O vacancy with 2 Al in place of Zr and Hf beside it near the interface of orthorhombic Hf0.5Zr0.5O2(100) on amorphous SiO2, orthorhombic Hf0.5Zr0.5O2 side, distance to interface 1 = 0.7 Å
functional: DFT-HSE06
remark: one site in one model
net spin magnetic moment in charge state 0: 0.00 μB